DFT results

The (1 0 0) facet of calcium nickel antimonide (CaNiSb2) (#129) (8.6 Å film) was studied in r2SCAN, where its surface energy per unit area equals 0.6 J m-2.
The (1 1 0) facet of ordered Ba0.25Sr0.75S (#123) (15.2 Å film) was studied in PBEsol, where its surface energy per unit area equals 0.4 J m-2.
The (0 1 0) facet of potassium tin hydride (KSnH) (#11) (11.4 Å film) was studied in PBEsol, where its surface energy per unit area equals 0.4 J m-2.
Within r2SCAN+rVV10, the (1 0 0) facet of scandium manganese germanide (Sc2MnGe2) (#127) (13.0 Å film) (remark: not the ground state; doubtful: it includes the strain energy of another functional's geometry) is found to have a surface energy per unit area of 1.8 J m-2.
The (1 1 0) facet of W-Cr compound WCr4 (#87) (13.7 Å film) was studied in LDA (remark: doubtful: it includes the strain energy of another functional's geometry), where its surface energy per unit area equals 3.7 J m-2.
The (1 0 0) facet of lithium silver molybdenum oxide (LiAgMoO4) (#82) (10.1 Å film) was studied in PBEsol, where its surface energy per unit area equals 0.3 J m-2.
The (1 1 0) facet of Ca-Ti-Ir compound CaTi2Ir3 (#123) (8.6 Å film) was studied in PBEsol, where its surface energy per unit area equals 1.9 J m-2.
Within r2SCAN, the (0 0 1) facet of RbSnCl3 (rubidium tin trichloride) (#11) (7.8 Å film) is found to have a surface energy per unit area of 0.1 J m-2.
The (1 0 0) facet of yttrium manganese germanide (YMn2Ge2) (#139) (7.8 Å film) was studied in PBEsol, where its surface energy per unit area equals 2.0 J m-2.
Within PBEsol, the (1 0 0) facet of hafnium nickel boride (HfNi2B2) (#139) (8.5 Å film) is found to have a surface energy per unit area of 3.4 J m-2.
Within LDA, the (110) surface of BeSiSb2 (I-42d) (12.3 Å film) (remark: doubtful: it includes the strain energy of another functional's geometry) is found to have a surface energy per unit area of 0.9 J m-2.
Within MACE-MPA-0 (machine-learned potential), the (0001) facet of Ti-V-W compound Ti2V4W3 (#164) (8.0 Å film) is found to have a surface energy per unit area of 3.3 J m-2.